Within rev-vdW-DF2, the reaction SiH2I* → SiH2* + I* on Si-terminated ZrSi2(021) (axes c < a < b) is found to have a Si-I distance in the transition state (breaking bond) of 3.25 Å, a magnitude of the transition state's imaginary frequency (rigid slab) of 94 cm-1, a net Bader charge on the adsorbate in the transition state of -0.77 e and a zero-point correction to the forward barrier of -0.06 eV.